Computed values

TlSbGe2N4 (I-4), same cell size and shape as TlYGe2N4 | PBE | density of states N(E) averaged over approximately EF ± 0.2 eV 0.461 states/eV per atom
In3Al (P-6m2) | PBE (remark: doubtful) | average Fermi velocity 9.887 10⁵ m/s
Cu4AlGa3O8 (P-3m1) | MACE-MPA-0 (machine-learned potential) | Hill-averaged shear modulus GH 58.54 GPa | E_VRH 154.5 GPa | C11 214.6 GPa | C12 75.60 GPa | C13 85.33 GPa | C33 420.4 GPa
GaAg2Li (Fm-3m), same cell size and shape as LiAg2Al | RPBE | density of states N(E) averaged over approximately EF ± 0.2 eV 0.267 states/eV per atom | average Fermi velocity 12.33 10⁵ m/s